Simulation summary

LaPdSb (P63/mmc, No. 194), (10-12) face | r2SCAN+rVV10 | γ_surf: 1.04 J m-2
D03 TaW3, (2 1 1) face | r2SCAN | γ_surf: 3.67 J m-2
RbMg4Bi3 (P4/mmm, No. 123), (0 0 1) face | r2SCAN+rVV10 | γ_surf: 0.28 J m-2
Tl2Hg3Te4 (C2/c, No. 15), (1 0 -1) face | r2SCAN+rVV10 | γ_surf: 0.30 J m-2
strontium thioaluminate (Fddd, No. 70), (0 0 1) face | r2SCAN | γ_surf: 0.52 J m-2
La5AgSe8 (I-4, No. 82), (1 0 0) face | r2SCAN+rVV10 | γ_surf: 0.89 J m-2
Ba3Ga4O9 (P-1), (001) surface | r2SCAN | γ_surf: 0.81 J m-2
cadmium(II) sulfate (Cmcm, No. 63), (1 1 2) face | r2SCAN | γ_surf: 0.40 J m-2